Within DFT (r2SCAN), oxygen interstitial close to the amorphous HfO<sub>2</sub>/amorphous SiO<sub>2</sub> interface (in amorphous HfO<sub>2</sub>, 2.1 Å from interface 2, coordinated by 1 Hf and 1 Si in charge state 0 and by 2 Hf and 1 Si in charge state -2) (remark: one site in one model; shallow levels aren't counted; the defect moves or rebonds away from this site; its depth differs with its charge) is found to have an equilibrium trap charge state with E<sub>F</sub> at E<sub>v</sub> of a-HfO<sub>2</sub> of 0.00 e and a defect charge state with the Fermi level at the conduction band edge of amorphous HfO<sub>2</sub> of -2 e.